DFT results

r2SCAN meta-GGA gives La2Au4Zn3Ge (space group P-4m2) a Ge quadrupolar coupling constant C_Q (absolute value) of 23.0 MHz and a Ge NQR frequency ν_NQR (highest line) of 3.83 MHz.
r2SCAN meta-GGA predicts that CoRh7 (space group Fm-3m) has a C11 of 380 GPa, a C12 of 212 GPa and a C44 of 188 GPa.